Calculated properties

binary-encounter-Bethe (BEB) theory on G0W0 levels//ωB97X-D3(BJ) run on gaseous HfCp2(NH2)2, name: diamidobis(cyclopentadienyl)hafnium (remark: not checked against measurements) finished: peak total electron-impact ionization cross section = 35.7 Å², electron energy at the peak of the ionization cross section = 70 eV
binary-encounter-Bethe (BEB) theory on G0W0 levels//ωB97X-D3(BJ) run on gaseous Si(OH)3, name: trihydroxosilicon (remark: this method missed its lab check) finished: peak total electron-impact ionization cross section = 8.85 Å²
binary-encounter-Bethe (BEB) theory on G0W0 levels//ωB97X-D3(BJ) run on gaseous RhBr, name: rhodium monobromide (remark: not checked against measurements) finished: peak total electron-impact ionization cross section = 11.5 Å², electron energy at the peak of the ionization cross section = 66 eV
binary-encounter-Bethe (BEB) theory on G0W0 levels//ωB97X-D3(BJ) run on gaseous SiF2Br, name: bromodifluorosilyl radical (remark: this method missed its lab check) finished: peak total electron-impact ionization cross section = 8.66 Å²
binary-encounter-Bethe (BEB) theory on G0W0 levels//ωB97X-D3(BJ) run on gaseous YCp3, name: tris(cyclopentadienyl)yttrium (remark: not checked against measurements) finished: peak total electron-impact ionization cross section = 41.9 Å², electron energy at the peak of the ionization cross section = 70 eV
binary-encounter-Bethe (BEB) theory on G0W0 levels//ωB97X-D3(BJ) run on gaseous Mo(NMe2)4, name: tetrakis(dimethylamido)molybdenum (remark: not checked against measurements) finished: peak total electron-impact ionization cross section = 44.0 Å², electron energy at the peak of the ionization cross section = 70 eV
binary-encounter-Bethe (BEB) theory on G0W0 levels//ωB97X-D3(BJ) run on gaseous MoCl5(NHtBu), name: (tert-butylamido)pentachloromolybdenum (remark: not checked against measurements) finished: peak total electron-impact ionization cross section = 36.6 Å², electron energy at the peak of the ionization cross section = 70 eV
binary-encounter-Bethe (BEB) theory on G0W0 levels//ωB97X-D3(BJ) run on gaseous MgF(OH), name: fluoro(hydroxo)magnesium (remark: this method missed its lab check) finished: peak total electron-impact ionization cross section = 5.77 Å²
binary-encounter-Bethe (BEB) theory on Hartree-Fock orbitals with an ωB97M-V threshold run on gaseous CoCp(PF3), name: (cyclopentadienyl)(trifluorophosphine)cobalt (remark: not checked against measurements) finished: peak total electron-impact ionization cross section = 18.3 Å², electron energy at the peak of the ionization cross section = 90 eV
binary-encounter-Bethe (BEB) theory on G0W0 levels//ωB97X-D3(BJ) run on gaseous AlH(nBu), name: butylhydridoaluminium (remark: this method missed its lab check) finished: peak total electron-impact ionization cross section = 16.0 Å²
binary-encounter-Bethe (BEB) theory on G0W0 levels//ωB97X-D3(BJ) run on gaseous IrCl, name: iridium monochloride (remark: not checked against measurements) finished: peak total electron-impact ionization cross section = 11.1 Å², electron energy at the peak of the ionization cross section = 66 eV
binary-encounter-Bethe (BEB) theory on Hartree-Fock orbitals with an ωB97M-V threshold run on gaseous Mo(NCMe)2, name: bis(acetonitrile)molybdenum (remark: not checked against measurements) finished: peak total electron-impact ionization cross section = 17.4 Å², electron energy at the peak of the ionization cross section = 76 eV